First-principles data

Formula  System  Theory  Result
Sr-substituted polar orthorhombic Hf0.75Zr0.25O2 with Sr on 3.12% of cation sites and 1.56% of the O sites vacant to compensate it  fully relaxed Hf23Zr8SrO63 supercell, one special quasi-random structure  r²SCAN+rVV10  density 9.170 g/cm³; effective polar phonon frequency 305 cm-1
wurtzite Al0.75Sc0.25N containing 16.7 at.% yttrium relative to total cations  (0001) growth plane, -3% biaxial strain, disorder represented by a single quasi-random Al28Sc12Y8N48 supercell  r²SCAN+rVV10  density 3.859 g/cm³; effective polar phonon frequency (perpendicular to c) 577 cm-1; effective polar phonon frequency (along c) 492 cm-1